r2SCAN on r2SCAN+rVV10 geometries gives a surface Ga atom (bonded to 3 O, and to N of the adsorbate; level with the adsorbate-free surface's top heavy atom; Ga-O 1.78 to 1.88 Å, Ga-adsorbate N 2.05 Å) beside reacted SiMe2(NMe2)2 (split into C4H12NSi (on Ga and O) and C2H6N (on Ga)) on pristine (010) facet of β-phase Ga2O3 (0.73 nm⁻² coverage) (remark: the surface is metastable, as it has a lower form; other products may be lower) a Bader charge of Ga (ground state) of 1.83 e and a Bader charge of Ga (with the core hole, counting its charge) of 2.19 e.